With DFT (r2SCAN), we obtain for MgGa12Al7 [R-3] an absorption cross section per unit volume of a small sphere in water from 400 to 700 nm of 3.5 μm²/μm³ and an absorption cross section per unit volume of a small sphere in water from 700 to 1350 nm of 0.94 μm²/μm³.
With DFT (r2SCAN), we obtain for Sc2Pt9Zn [P4/mmm] a V/N of 15.4 Å^3/atom.
Calculations on C14H8ClCuN5O4 [Cc] with r²SCAN+rVV10 yield a depth of the opposite-spin VBM below the overall VBM of 0.01 eV and an opposite-spin conduction band edge above the CBM of 1.05 eV.
With DFT (r2SCAN), we obtain for FePd2Au [P4/mmm] an elastic constant C11 of 219 GPa, an elastic constant C12 of 127 GPa, an elastic constant C13 of 159 GPa, an elastic constant C33 of 196 GPa, an elastic constant C44 of 75.8 GPa and an elastic constant C66 of 50.9 GPa.